| Compound | Symmetry | Functional | Energy relative to the Fd-3m phase [meV per atom] |
|---|---|---|---|
| inverse spinel dimagnesium titanate | Imma | SCAN+rVV10 | 20.43 |
| inverse spinel magnesium orthostannate | Imma | DFT (PBEsol) | -29.23 |